First-principles data

CdHg2Te3 [Imm2], -3% biaxial strain in the (010) plane, other dimensions held; Stillinger-Weber (force field); energy relative to the unstrained cell: 19.21 meV/atom; mean in-plane stress, positive in tension: -3.196 GPa
Ga₂PAs [P3m1, No. 156], +4.5% biaxial strain in the (0001) plane, other dimensions held; r2SCAN meta-GGA; energy relative to the unstrained cell: 48.28 meV/atom; mean in-plane stress, positive in tension: 7.329 GPa